Computed values

## Ni6Zn2Ge (nickel zinc germanide), (10-10) surface slab, ca. 12 Å thick, in the ordered crystal's own setting, outermost Ni sites occupied by Pd
r2SCAN meta-GGA results
work function: 4.84 eV

## Cs3Au2Br (cesium gold bromide) (space group P4/mmm), (110)-oriented surface, 11.9-Å-thick slab
DFT-LDA results
ionization potential: 4.33 eV